Computed values

Compound  System  Method  Remark  Result
free-standing (111) slab of polar orthorhombic (Pca21) ZrO$_{2}$ with 6 cation layers  P along c, 1 × (+OH⁻ positive face, +H⁺ negative face), 2 Al-for-Zr substitution and 1 V_O per 46 Å² surface cell, dopants in the inner middle layers  LDA on r2SCAN+rVV10 geometries  not checked against measurements  Al solution energy referenced to α-Al2O3 and m-ZrO$_{2}$ 1.303 eV per Al
freestanding HfO$_{2}$ membrane with (001) faces and 6 cation layers, derived from the monoclinic P21/c polymorph  (2×1) slab cell, clean, 1 Al-for-Hf and 1 F-for-O substitutions per 53 Å² surface unit cell, dopants in the subsurface cation layer (second from the surface)  PBEsol on r2SCAN+rVV10 geometries  not checked against measurements  solution energy per aluminium atom from corundum and HF, releasing monoclinic HfO$_{2}$ and H$_{2}$O 0.002 eV per Al; doping-induced change in the vacuum level difference (dopant-side surface minus opposite surface) 0.01 eV